Calculated properties

wurtzite GaN (space group P63mc), vacancy of Ga next to interstitial H, charge -1, spin 1/2, about C1 symmetry, nucleus: N with 4 Ga at 1.95 to 1.96 Å, 2.98 Å from the atom with the most spin, the lower in isotropic coupling's size of 2 such
functional: r²SCAN on HSE06 geometries
remark: in a test radical the isotropic part was over 25% off the all-electron value
isotropic ¹⁴N hyperfine coupling a: 4.71 MHz
axial ¹⁴N hyperfine coupling b (A∥ = a + 2b): 2.08 MHz

Si2N2O (space group Cmc21), H_i–N_O, charge +1, spin 1/2, about Cs symmetry, nucleus: N with 3 Si at 1.70 to 1.74 Å, 2.74 Å from the atom with the most spin, mean of 2 alike
functional: DD-PBE0 on HSE06 geometries
isotropic ¹⁴N hyperfine coupling a: 1.80 MHz
axial ¹⁴N hyperfine coupling b (A∥ = a + 2b): 2.57 MHz
quadrupole coupling eQVzz/h of ¹⁴N: -1.84 MHz
net spin on the atom (in its Voronoi cell): 0.043 electrons

β-Si3N4 (space group P63/m), Fe on Si's site, charge +1, spin 5/2, about Cs symmetry, nucleus: N with 2 Si at 1.74 Å and 1 Fe at 1.85 Å, 1.85 Å from the atom with the most spin
functional: HSE
remark: a state with opposed spins is lower; not HSE06's ground state
isotropic ¹⁴N hyperfine coupling a: 2.25 MHz
axial ¹⁴N hyperfine coupling b (A∥ = a + 2b): -3.39 MHz
quadrupole coupling eQVzz/h of ¹⁴N: 2.94 MHz
field-gradient asymmetry η: 0.78
net spin on the atom (in its Voronoi cell): -0.183 electrons
net p spin on the atom (in its PAW sphere): -0.150 electrons

2H-AlN, point defect C_i, charge +1, spin 1/2, about Cs symmetry, nucleus: N with 4 Al at 1.85 to 1.91 Å, 3.68 Å from the atom with the most spin, mean of 2 alike
functional: DD-PBE0 on HSE06 geometries
isotropic ¹⁴N hyperfine coupling a: 4.31 MHz
axial ¹⁴N hyperfine coupling b (A∥ = a + 2b): 0.81 MHz
quadrupole coupling eQVzz/h of ¹⁴N: -0.41 MHz
net spin on the atom (in its Voronoi cell): 0.014 electrons